DFT results

[DFT-r2SCAN] Bi-doped 4H-SiC (P6₃mc, 0.781% of C sites substituted, 3.8×10²⁰ cm⁻³), periodic array of neutral dopants, site beside 4 Si (hexagonal), at the undoped r2SCAN lattice, site symmetry 3m, no spin-orbit coupling (remark: not checked against measurements; another form is close in energy, and other methods may prefer it; its carriers are neither clearly free nor bound): calculated centroid of the majority-spin Bi p-derived in-gap level, measured from the valence band maximum = 0.34 eV, calculated majority-spin Bi p gap-level bottom above the VBM = 0.10 eV, calculated upper edge of the majority-spin bismuth p level in the band gap above the valence-band maximum = 0.58 eV, occupancy of the majority-spin Bi p level in the band gap = 100 %, on-site Bi contribution to the majority-channel Bi p state in the forbidden gap = 27 %